Crystal; Space group; Method; Result
half-Heusler NiScSb; -; AM05+U; "shear modulus (Hill average) 70.08 GPa; Young's modulus (Hill average) 174.7 GPa; elastic constant C11 218.3 GPa; elastic constant C12 63.02 GPa; elastic constant C44 65.45 GPa; Poisson's ratio (Hill average) 0.246"
YGaBr6; Fm-3m; r2SCAN meta-GGA; "shear modulus (Hill average) 17.43 GPa; Young's modulus (Hill average) 44.88 GPa; elastic constant C11 79.01 GPa; elastic constant C12 13.19 GPa; elastic constant C44 11.07 GPa"